Calculated properties

[HSE12] Pd₃Bi (Pmma), (100)-oriented surface, 21.1-Å-thick slab: vacuum work function = 4.54 eV
[HSE06] Al₂BPAs₂ (P3m1): calculated minimum direct band gap = 1.095 eV, direction-averaged hole mass m_h (harmonic mean) = 0.273 m_e
[mBJ] AlGaGe₂S₆ (P312): median of the energy distribution of optical transitions = 6.578 eV
[r2SCAN] Ca₂ZnNBi (P2₁/m): arithmetic mean of the Voigt and Reuss shear moduli = 32.03 GPa, aggregate Young's modulus Y (VRH) = 79.67 GPa, Voigt-Reuss-Hill Poisson ratio ν_VRH = 0.243, polycrystalline longitudinal elastic wave velocity v_l = 4.180 km s⁻¹, transverse sound velocity v_t of the polycrystalline aggregate = 2.434 km s⁻¹, Θ_D (elastic) = 284.2 K